DFT results

## La5PtZn2 [Pbam]
DFT-r2SCAN results
intensity reflection coefficient at 450 nm: 58 %
intensity reflection coefficient at 550 nm: 65 %
intensity reflection coefficient at 633 nm: 65 %
intensity reflection coefficient at 650 nm: 65 %

## MgPt2Au [I4/mmm]
DFT-r2SCAN results
intensity reflection coefficient at 450 nm: 52 %
intensity reflection coefficient at 550 nm: 56 %
intensity reflection coefficient at 633 nm: 61 %
intensity reflection coefficient at 650 nm: 62 %